gaseous Co(CO)(NO)(thf), name: carbonyl(nitrosyl)(tetrahydrofuran)cobalt
functional: ωB97X-D3(BJ)
cobalt–carbon distance (centre to ligand): 1.792 Å
Co-N internuclear distance: 1.716 Å
cobalt–oxygen distance (centre to ligand): 2.025 Å
C-Co-N bond angle: 123 deg
C-Co-O bond angle: 109 deg
N-Co-O bond angle: 128 deg